First-principles data

NH2- and H-passivated Si(100)-2×1 (one of each per dimer, NH2 lining one side of the row and H the other), Ta atom (bonded to 5 Cl, and to N of the surface) of intact adsorbed TaCl5, 0.85 nm⁻² coverage / r²SCAN ΔSCF on r²SCAN+rVV10 geometries (remark: not checked against measurements; less sure for a transition metal in a compound) / Ta 4f7/2 BE shift, initial-state part (reference: Ta bonded to 5 Cl in gas-phase TaCl5) -0.95 eV
β-Si3N4(0001) with 6.0 F and 6.0 NH per nm², Ta atom (bonded to 5 Cl, and to F of the surface) of intact adsorbed TaCl5, 0.67 nm⁻² coverage / r²SCAN ΔSCF on r²SCAN+rVV10 geometries (remark: not checked against measurements; less sure for a transition metal in a compound) / Ta 4f7/2 BE shift, initial-state part (reference: Ta bonded to 5 Cl in gas-phase TaCl5) -0.07 eV